According to DFT (r2SCAN), an O atom (bonded to 1 In and 2 Zn at 1.87 to 2.06 Å) in glassy InGaZnO4 (defect-free quenched configuration #8) (remark: such values missed their lab check; a learned potential made the glass) has a ¹⁷O quadrupolar coupling constant C_Q of 5.09 MHz and an electric-field-gradient (EFG) asymmetry η of 0.69.